Calculated properties

compound; symmetry; system; functional; remark; electron effective mass [electron masses]
RbLiTa2O6; R32; -; GLLB-SC; -; 0.60
BaSrTi2O6; I4mm; under uniaxial strain of +1% in the [100] direction; GGA-PBEsol; -; 0.56
In2Al3P4As; R3m; -; LDA; -; 0.34
Ba2SrTi3O9; Cmmm; under uniaxial strain of +2.4% in the [100] direction; GGA-PBEsol; -; 0.56
In3GaAlAs5; R3m; on the lattice of In3GaAlP5; GGA-PBEsol; -; 0.05
montroydite (HgO); Pnma; [001]–[100] shear strain: +2.25%; PBE+D3; doubtful; 1.26
Ge4SSe3; Pm; +1.2% biaxial strain in the (001) plane; rev-vdW-DF2; -; 0.26
GeSiO4; C2; -0.75% biaxial strain in the (001) plane; GGA-PBEsol; -; 0.63
HfO2; P42/nmc; -; GGA-PBEsol; -; 0.84
Ga2BP3; Imm2; +1.5% (001) biaxial strain; PBEsol+D3(BJ); -; 0.33
LiNbO2; P63/mmc; +2% (11-20) biaxial strain; GGA-PBEsol; -; 1.36
YLaSi2O7; C2; -; LDA; -; 0.55